Calculated properties

[r2SCAN shifted to the HSE06 gap] BaPbGeO4 (P212121, no. 19): onset of direct absorption at 1 per μm = 4.81 eV, calculated onset above band gap = 0.08 eV, onset of direct absorption at 10 per μm = 4.84 eV, direct absorption at 589 nm = 0.00 per μm, efficiency of an ideal solar cell 0.5 μm thick by direct absorption = 0.0 %
[r2SCAN+rVV10 shifted to the HSE06 gap] C24H10Cr2F4O10P2 (P-1, no. 2): onset of direct absorption at 1 per μm = 4.10 eV, calculated onset above band gap = 0.01 eV, onset of direct absorption at 10 per μm = 4.12 eV, direct absorption at 589 nm = 0.00 per μm, efficiency of an ideal solar cell 0.5 μm thick by direct absorption = 0.0 %